First-principles data

compound	case	functional	remark	result
4H-silicon carbide	C$_{i}$–Al$_{Si}$ pair, 4H polytype, charge +1, on the Si site with 4 C at 1.89 to 1.90 Å and the C site with 4 Si at 1.89 Å, atom: C with 1 C at 1.25 Å, 1 Si at 1.81 Å and 1 Al at 2.04 Å, part of the defect	HSE06 ΔSCF on r²SCAN geometries	such values missed their lab check	C 1s BE shift referenced to the mean over C sites in the pristine host 2.26 eV
SiO$_2$/4H-SiC(11$\bar{2}$0) interface	C atom (bonded to 3 C at 1.56 to 1.57 Å; 0.5 Å from the defect's centre; 6.5 Å into the 4H-SiC from the interface) at a Si vacancy (charge +1; spin moment 1 μB; 6.8 Å into the 4H-SiC from the interface) in a stack	HSE06 ΔSCF	atoms' shifts narrowly missed their lab check; one small model of the interface; the mean of any spin-split line; atoms move off their sites	C 1s core-level shift relative to the same atom in the defect-free structure 2.65 eV
F-terminated amorphous SiO$_2$ (4.1 F nm⁻²)	C atom (bonded to 3 H and N; C-N 1.45 Å; one of 3 alike) of intact adsorbed Hf(NEtMe)4, coverage 0.69 per nm²	r²SCAN ΔSCF on r²SCAN+rVV10 geometries	not checked against measurements; one small patch, and a learned potential made the glass; the surface is metastable, as it has a lower form	core-level C 1s binding-energy shift relative to C bonded to 3 H and N in gaseous Hf(NEtMe)4, a mean over 4 such atoms 0.52 eV; initial-state part of the C 1s shift relative to C bonded to 3 H and N in gaseous Hf(NEtMe)4, a mean over 4 such atoms 1.04 eV; final-state part of the C 1s binding-energy shift vs. the mean of 4 C atoms bonded to 3 H and N in gas-phase Hf(NEtMe)4 -0.52 eV
bare amorphous HfO2	C atom (in C2H5S; bonded to 2 H, C and S) of reacted EtSH (split into C2H5S (on Hf) and H (on O)), coverage 0.84 per nm²	PBEsol ΔSCF on r²SCAN+rVV10 geometries	not checked against measurements; one small patch, and a learned potential made the glass; other products may be lower	C 1s core-level shift vs. C bonded to 2 H, C and S in gas-phase EtSH -1.71 eV
hydroxyl-covered (0001) face of alpha-Al$_2$O$_3$ bearing 15.3 bridged OH groups per square nanometre	C atom (in a molecule with no bond to the surface; bonded to 3 C and Ru; one of 2 alike) of intact adsorbed Ru(EtCp)2, coverage 0.73 per nm²	HSE06 ΔSCF on r²SCAN+rVV10 geometries	not checked against measurements	core-level C 1s binding-energy shift (relative to C bonded to 3 C and Ru in gaseous Ru(EtCp)2) -0.85 eV
Mo(110), with half a layer of O in threefold hollows (2×1)	C atom (in CH3; bonded to 3 H, and to 2 Mo of the surface) of reacted Hf(MeCp)2Me(OMe) (split into C13H17HfO (on Mo and O) and CH3 (on Mo)), coverage 0.55 per nm²	RPBE ΔSCF on r²SCAN+rVV10 geometries	not checked against measurements; other products may be lower	core-level C 1s binding-energy shift (relative to C bonded to 3 H and Hf in gaseous Hf(MeCp)2Me(OMe), after adding the adsorbate-free surface's work function) 0.30 eV
H-covered Ru(0001) (θ = 1 ML, fcc sites)	C atom (bonded to 3 F, and to Ru of the surface) of intact adsorbed CF3, coverage 0.99 per nm²	RPBE ΔSCF on r²SCAN+rVV10 geometries	not checked against measurements; at best metastable, as a reacted form is lower	XPS chemical shift of C 1s vs. C bonded to 4 H in CH$_4$(g) (adsorbate-free surface work function added) 3.19 eV
bare Si(100) in the p(2×2) buckled-dimer reconstruction	C atom (in C5H7O; bonded to 3 H and C; one of 2 alike) of reacted acetylacetone (enol) (split into C5H7O (on Si) and OH (on Si)), coverage 0.85 per nm²	PBEsol ΔSCF on r²SCAN+rVV10 geometries	not checked against measurements; other products may be lower; less sure, as electrons probably drifted into a level that the hole pulls down	ΔBE(C 1s) relative to the C bonded to 3 H and C in gaseous acacH, average of 2 such atoms -1.04 eV